| Compound | Space group | System | Theory | Energy of substitution [eV] |
|---|---|---|---|---|
| HfCuZn | P31m, No. 157 | Mg_Zn, 1 in 9 | DFT-r2SCAN | 0.77 |